At the DFT-r2SCAN level, Nb2Cr3Mn (space group No. 166) shows a minimum Cr–Cr interatomic distance of 2.43 Å, a shortest Cr–Mn distance of 2.50 Å and a shortest Nb–Mn distance of 2.85 Å. At the DFT-r2SCAN level, SrAl2O4 (space group No. 62) shows a shortest Al–O distance of 1.90 Å and a shortest Sr–O distance of 2.43 Å. According to r2SCAN+rVV10, C15H14F2N2O (space group No. 18) has a shortest H–N distance of 1.02 Å, a shortest C–H distance of 1.08 Å, a shortest C–O distance of 1.25 Å, a shortest C–F distance of 1.35 Å and a minimum C–C interatomic distance of 1.38 Å. According to DFT-r2SCAN, InGa2Al (space group No. 123) has a shortest Ga–Al distance of 2.83 Å and a minimum In–In interatomic distance of 3.03 Å. At the r2SCAN+rVV10 level, Tl2CN2 (space group No. 2) shows a shortest C–N distance of 1.23 Å and a shortest Tl–N distance of 2.51 Å. At the DFT-r2SCAN level, Ta2Mn3Si (space group No. 194) shows a minimum Mn–Mn interatomic distance of 2.39 Å, a shortest Mn–Si distance of 2.43 Å and a shortest Ta–Mn distance of 2.81 Å. At the DFT-r2SCAN level, CrMn3Pd12 (space group P4/mmm) shows a shortest Cr–Pd distance of 2.75 Å, a shortest Mn–Pd distance of 2.75 Å and a minimum Pd–Pd interatomic distance of 2.75 Å. At the DFT-r2SCAN level, YZn6Ga2 (space group P4/mmm) shows a minimum Ga–Ga interatomic distance of 2.44 Å, a shortest Zn–Ga distance of 2.52 Å, a minimum Zn–Zn interatomic distance of 2.70 Å and a shortest Y–Ga distance of 3.10 Å. At the DFT-r2SCAN level, La2Cu6P5 (space group No. 139) shows a shortest Cu–P distance of 2.33 Å and a shortest La–P distance of 3.12 Å. According to DFT-r2SCAN, GaIrS (space group Pmn21) has a shortest Ir–S distance of 2.30 Å and a shortest Ga–Ir distance of 2.45 Å. At the DFT-r2SCAN level, L12 YAl3 shows a shortest Y–Al distance of 3.00 Å. At the r2SCAN+rVV10 level, C14H12N2O5S (space group No. 4) shows a shortest H–N distance of 1.02 Å, a shortest C–H distance of 1.08 Å, a shortest C–O distance of 1.22 Å, a shortest O–N distance of 1.22 Å, a minimum C–C interatomic distance of 1.38 Å and a shortest O–S distance of 1.43 Å.